Computed values

| Compound | Space group | Theory | Result |
|---|---|---|---|
| NbRhSi | Pnma | r2SCAN | one-dimensional rms displacement of Nb atoms at 0 K 0.033 angstrom; one-dimensional rms displacement of Rh atoms at 0 K 0.031 angstrom; one-dimensional rms displacement of Si atoms at 0 K 0.043 angstrom |
| monoclinic H2I2O3Pb3 | C2/m, no. 12 | r2SCAN | one-dimensional rms displacement of Pb atoms at 0 K 0.041 angstrom; one-dimensional rms displacement of O atoms at 0 K 0.069 angstrom; one-dimensional rms displacement of H atoms at 0 K 0.165 angstrom; one-dimensional rms displacement of I atoms at 0 K 0.054 angstrom |
| tetragonal ordered Hf0.5Zr0.5SiO4 | I-4m2, no. 119 | r2SCAN | one-dimensional rms displacement of Hf atoms at 0 K 0.026 angstrom; one-dimensional rms displacement of Zr atoms at 0 K 0.030 angstrom; one-dimensional rms displacement of Si atoms at 0 K 0.038 angstrom; one-dimensional rms displacement of O atoms at 0 K 0.053 angstrom |
| orthorhombic AlNbO4 | Pbcn, no. 60 | r2SCAN | one-dimensional rms displacement of Al atoms at 0 K 0.043 angstrom; one-dimensional rms displacement of Nb atoms at 0 K 0.032 angstrom; one-dimensional rms displacement of O atoms at 0 K 0.051 angstrom |
| Na2Cu2TeO6 | C2/m | r2SCAN | one-dimensional rms displacement of Na atoms at 0 K 0.062 angstrom; one-dimensional rms displacement of Cu atoms at 0 K 0.042 angstrom; one-dimensional rms displacement of Te atoms at 0 K 0.029 angstrom; one-dimensional rms displacement of O atoms at 0 K 0.055 angstrom |
| orthorhombic Cs2Hg3Se4 | Ibam, no. 72 | r2SCAN+rVV10 | one-dimensional rms displacement of Cs atoms at 0 K 0.052 angstrom; one-dimensional rms displacement of Hg atoms at 0 K 0.046 angstrom; one-dimensional rms displacement of Se atoms at 0 K 0.051 angstrom |
| Mn2VS6 | C2/m | r2SCAN+rVV10 | one-dimensional rms displacement of Mn atoms at 0 K 0.042 angstrom; one-dimensional rms displacement of V atoms at 0 K 0.052 angstrom; one-dimensional rms displacement of S atoms at 0 K 0.050 angstrom |
| Cs2LiAl3F12 | R-3m | r2SCAN | one-dimensional rms displacement of Cs atoms at 0 K 0.049 angstrom; one-dimensional rms displacement of Li atoms at 0 K 0.091 angstrom; one-dimensional rms displacement of Al atoms at 0 K 0.045 angstrom; one-dimensional rms displacement of F atoms at 0 K 0.063 angstrom |
| orthorhombic K3P2Sc | Ibam, no. 72 | r2SCAN+rVV10 | one-dimensional rms displacement of K atoms at 0 K 0.071 angstrom; one-dimensional rms displacement of Sc atoms at 0 K 0.049 angstrom; one-dimensional rms displacement of P atoms at 0 K 0.058 angstrom |
| monoclinic GdO2 | C2/m, no. 12 | r2SCAN | one-dimensional rms displacement of Gd atoms at 0 K 0.030 angstrom; one-dimensional rms displacement of O atoms at 0 K 0.056 angstrom |
| monoclinic ErHO2 | - | r2SCAN | one-dimensional rms displacement of Er atoms at 0 K 0.029 angstrom; one-dimensional rms displacement of O atoms at 0 K 0.056 angstrom; one-dimensional rms displacement of H atoms at 0 K 0.165 angstrom |
| monoclinic Lu2O3 | - | r2SCAN | one-dimensional rms displacement of Lu atoms at 0 K 0.030 angstrom; one-dimensional rms displacement of O atoms at 0 K 0.054 angstrom |
| Al3O3(PO4) | R3m | r2SCAN | one-dimensional rms displacement of Al atoms at 0 K 0.043 angstrom; one-dimensional rms displacement of P atoms at 0 K 0.037 angstrom; one-dimensional rms displacement of O atoms at 0 K 0.054 angstrom |
| orthorhombic CaTe4Y2 | Imma, no. 74 | r2SCAN+rVV10 | one-dimensional rms displacement of Ca atoms at 0 K 0.054 angstrom; one-dimensional rms displacement of Y atoms at 0 K 0.043 angstrom; one-dimensional rms displacement of Te atoms at 0 K 0.040 angstrom |
| LiMnPO4 | Pnma | r2SCAN+U | one-dimensional rms displacement of Li atoms at 0 K 0.097 angstrom; one-dimensional rms displacement of Mn atoms at 0 K 0.044 angstrom; one-dimensional rms displacement of P atoms at 0 K 0.041 angstrom; one-dimensional rms displacement of O atoms at 0 K 0.058 angstrom |
| LuBiO4 | C2/c | r2SCAN | one-dimensional rms displacement of Lu atoms at 0 K 0.030 angstrom; one-dimensional rms displacement of Bi atoms at 0 K 0.028 angstrom; one-dimensional rms displacement of O atoms at 0 K 0.057 angstrom |
| monoclinic AgLaSe3Sn | P21/m, no. 11 | r2SCAN+rVV10 | one-dimensional rms displacement of Ag atoms at 0 K 0.050 angstrom; one-dimensional rms displacement of La atoms at 0 K 0.038 angstrom; one-dimensional rms displacement of Sn atoms at 0 K 0.046 angstrom; one-dimensional rms displacement of Se atoms at 0 K 0.045 angstrom |
| monoclinic BaCaO9P2V | P21/c, no. 14 | r2SCAN+U | one-dimensional rms displacement of Ba atoms at 0 K 0.040 angstrom; one-dimensional rms displacement of Ca atoms at 0 K 0.048 angstrom; one-dimensional rms displacement of V atoms at 0 K 0.039 angstrom; one-dimensional rms displacement of P atoms at 0 K 0.041 angstrom; one-dimensional rms displacement of O atoms at 0 K 0.060 angstrom |
| BaSi4O9 | P-6c2 | r2SCAN | one-dimensional rms displacement of Ba atoms at 0 K 0.039 angstrom; one-dimensional rms displacement of Si atoms at 0 K 0.039 angstrom; one-dimensional rms displacement of O atoms at 0 K 0.055 angstrom |
| InCrF6 | R-3 | r2SCAN+U | one-dimensional rms displacement of In atoms at 0 K 0.035 angstrom; one-dimensional rms displacement of Cr atoms at 0 K 0.039 angstrom; one-dimensional rms displacement of F atoms at 0 K 0.063 angstrom |
| tetragonal CoN2Sr2 | I4/mmm, no. 139 | r2SCAN | one-dimensional rms displacement of Sr atoms at 0 K 0.040 angstrom; one-dimensional rms displacement of Co atoms at 0 K 0.045 angstrom; one-dimensional rms displacement of N atoms at 0 K 0.063 angstrom |
| BaMn3(PO4)3 | Imma | r2SCAN+U | one-dimensional rms displacement of Ba atoms at 0 K 0.038 angstrom; one-dimensional rms displacement of Mn atoms at 0 K 0.043 angstrom; one-dimensional rms displacement of P atoms at 0 K 0.040 angstrom; one-dimensional rms displacement of O atoms at 0 K 0.058 angstrom |
| orthorhombic BCo | Pnma, no. 62 | r2SCAN | one-dimensional rms displacement of Co atoms at 0 K 0.035 angstrom; one-dimensional rms displacement of B atoms at 0 K 0.054 angstrom |
| NiIr2 | Immm | r2SCAN | one-dimensional rms displacement of Ni atoms at 0 K 0.039 angstrom; one-dimensional rms displacement of Ir atoms at 0 K 0.026 angstrom |
| cubic AuBaPSr | F-43m, no. 216 | r2SCAN+rVV10 | one-dimensional rms displacement of Ba atoms at 0 K 0.041 angstrom; one-dimensional rms displacement of Sr atoms at 0 K 0.048 angstrom; one-dimensional rms displacement of Au atoms at 0 K 0.043 angstrom; one-dimensional rms displacement of P atoms at 0 K 0.059 angstrom |
| triclinic Cu3Ge4Na2O12 | P-1, no. 2 | r2SCAN | one-dimensional rms displacement of Na atoms at 0 K 0.066 angstrom; one-dimensional rms displacement of Cu atoms at 0 K 0.043 angstrom; one-dimensional rms displacement of Ge atoms at 0 K 0.037 angstrom; one-dimensional rms displacement of O atoms at 0 K 0.060 angstrom |
| orthorhombic SV | Cmcm, no. 63 | r2SCAN | one-dimensional rms displacement of V atoms at 0 K 0.043 angstrom; one-dimensional rms displacement of S atoms at 0 K 0.046 angstrom |
| hexagonal Mn4O7Si | P63, no. 173 | r2SCAN+U | one-dimensional rms displacement of Mn atoms at 0 K 0.042 angstrom; one-dimensional rms displacement of Si atoms at 0 K 0.042 angstrom; one-dimensional rms displacement of O atoms at 0 K 0.056 angstrom |
| SrCo2O4 | P21/m | r2SCAN+U | one-dimensional rms displacement of Sr atoms at 0 K 0.036 angstrom; one-dimensional rms displacement of Co atoms at 0 K 0.032 angstrom; one-dimensional rms displacement of O atoms at 0 K 0.049 angstrom |
| Fe2PdO5 | C2/c | r2SCAN+U | one-dimensional rms displacement of Fe atoms at 0 K 0.039 angstrom; one-dimensional rms displacement of Pd atoms at 0 K 0.029 angstrom; one-dimensional rms displacement of O atoms at 0 K 0.054 angstrom |
| orthorhombic CaIn2Pd | Cmcm, no. 63 | r2SCAN | one-dimensional rms displacement of Ca atoms at 0 K 0.056 angstrom; one-dimensional rms displacement of Pd atoms at 0 K 0.041 angstrom; one-dimensional rms displacement of In atoms at 0 K 0.040 angstrom |
| K5La4Si4O16F | I-4 | r2SCAN | one-dimensional rms displacement of K atoms at 0 K 0.055 angstrom; one-dimensional rms displacement of La atoms at 0 K 0.033 angstrom; one-dimensional rms displacement of Si atoms at 0 K 0.042 angstrom; one-dimensional rms displacement of O atoms at 0 K 0.060 angstrom; one-dimensional rms displacement of F atoms at 0 K 0.069 angstrom |